{"compound": "LiNaNb2O6", "space_group": "R3, No. 146", "method": "r2SCAN+D3(BJ)", "theoretical max. energy gap near EF [eV]": 3.747, "theoretical E_gap (HOMO-LUMO) [eV]": 3.747}
{"compound": "MoS4Ta", "space_group": "P-6m2, No. 187", "system": "neutral S-site vacancy (V_S) (next to 3 Mo), 24-atom cell", "method": "PBE+D3(BJ)", "mean density of states in a window of roughly ±0.4 eV centred on EF [states/eV per atom]": 0.446}
{"compound": "BaNa2S2", "space_group": "P-3m1, No. 164", "system": "S-site As (As_S), 1 in 12", "method": "r2SCAN meta-GGA", "total spin moment ms of the cell [μ_B]": 1, "largest atomic spin magnetic moment [μ_B]": 0.337}
{"compound": "MoS4Ti", "space_group": "P-6m2, No. 187", "system": "Mo-site Bi (Bi_Mo), 1 in 4", "method": "GFN1-xTB (tight binding)", "remark": "doubtful: it relaxed to a cell whose proportions differ from the given one's by over 8%", "mean density of states in a window of roughly ±0.4 eV centred on EF [states/eV per atom]": 0.699}
{"compound": "Li", "space_group": "Im-3m", "system": "neutral Li interstitial, 54-atom cell, from the pure elements", "method": "PET-OMat-S (machine-learned potential)", "formation energy [eV]": 0.66}
{"compound": "Ga3AlAs4", "space_group": "P3m1", "method": "HSE06@PBE", "theoretical bandgap energy [eV]": 1.39, "observed": "Ga0.75Al0.25As (alloy, F-43m): band gap = 1.81 eV (film, 300 K, direct, reflectivity)"}
{"compound": "NiAs-type chromium antimonide (11-20)", "system": "6.0 Å film", "method": "DFT (PBE)", "avg. NN distance rNN [Å]": 2.695, "vertical distance between the film's topmost and bottommost nuclei [Å]": 3.999, "shortest interatomic distance [Å]": 2.689}
{"compound": "Ag3Bi", "space_group": "Pm-3m, No. 221", "system": "Bi-site Pb (Pb_Bi), 1 in 8", "method": "DFT (PBEsol)", "remark": "doubtful: it includes the strain energy of another functional's geometry", "substitutional energy [eV]": 0.10}
{"compound": "Ge5Mn6SnY", "space_group": "P-6m2, No. 187", "method": "MACE-MPA-0 (machine-learned potential)", "ΔHf [eV atom⁻¹]": -0.31}
{"compound": "AlGa2PSb2", "space_group": "P3m1, No. 156", "method": "DFT (PBEsol)", "unit-cell parameter a [Å]": 4.179, "unit-cell parameter c [Å]": 10.29, "mass density [g/cm^3]": 4.707, "avg. NN distance rNN [Å]": 2.504, "shortest interatomic distance [Å]": 2.352}
{"compound": "Zn2SnSiN4", "space_group": "Pc", "method": "r2SCAN0", "theoretical bandgap energy [eV]": 3.47}
{"compound": "α-Ta2C", "space_group": "P-3m1", "system": "(10-10) surface, 13.4 Å film", "method": "RPBE", "remark": "doubtful: it includes the strain energy of another functional's geometry", "surface energy σ [J/m2]": 3.42}
{"compound": "GeNiPtSi", "space_group": "P2_1, No. 4", "method": "PET-OMat-S (machine-learned potential)", "average volume per atom [Å3/atom]": 14.6}
{"compound": "CdMgTe2 (11-20)", "space_group": "R3m, No. 160", "system": "9.3 Å film", "method": "HSE06 hybrid DFT", "conduction band minimum below the vacuum level [eV]": 3.47}
{"compound": "C40 vanadium disilicide", "method": "DFT (PBEsol)", "mean density of states in a window of roughly ±0.2 eV centred on EF [states/eV per atom]": 0.582}
{"compound": "Ga3PAs2", "space_group": "P3m1", "system": "Sn substituting for P, 1 in 4", "method": "DFT (PBEsol)", "unit-cell parameter a [Å]": 3.978, "unit-cell parameter c [Å]": 9.831, "doped-site bond distance d_avg, averaged over the 4 nearest neighbours [Å]": 2.571, "volumetric strain based on volume per atom [%]": 3.015}
{"compound": "La2BrCl5", "space_group": "Pm", "method": "DFT (PBEsol)", "average bond length from Cl to its 3 closest atoms [Å]": 2.930, "average bond length from Br to its 3 closest atoms [Å]": 3.057}
{"compound": "alpha′-Ag3In (111)", "space_group": "Pm-3m, No. 221", "system": "9.8 Å film", "method": "PW91", "theoretical bandgap energy [eV]": 0.00}
{"compound": "α-molybdenum disilicide (100)", "system": "6.4 Å film", "method": "DFT-LDA", "work function Φ [eV]": 5.02, "observed": "MoSi2 (I4/mmm): work function = 4.73 eV"}
{"compound": "FeNi6Pt", "space_group": "Fm-3m, No. 225", "method": "DFT (PBEsol)", "unit-cell parameter a [Å]": 7.104}
{"compound": "PtAs2", "space_group": "P-3m1", "system": "(10-11) surface, 15.7 Å film", "method": "MACE-MPA-0 (machine-learned potential)", "surface energy σ [J/m2]": 0.36}
{"compound": "BiSbTe3", "space_group": "R-3m, No. 166", "system": "2D sheet, 1 layer", "method": "PBE+D3(BJ)", "ΔHf [eV atom⁻¹]": -0.08}
{"compound": "CsLiO4Te", "space_group": "I-4, No. 82", "method": "DFT (PBE)", "unit-cell parameter a [Å]": 6.034, "unit-cell parameter c [Å]": 8.210}
{"compound": "AgCo2", "space_group": "I4/mmm, No. 139", "method": "EAM (force field)", "K0 [GPa]": 152}